Simulation summary

CdMg3Te4 (No. 215), C_Cd, an ordered alloy | r2SCAN+rVV10 | shortest C–Te separation, defect charge -1 2.19 Å | carbon displacement from the lattice site in the -1 charge state 1.92 Å | shortest C–Mg separation, defect charge -2 2.19 Å | carbon displacement from the lattice site in the -2 charge state 2.22 Å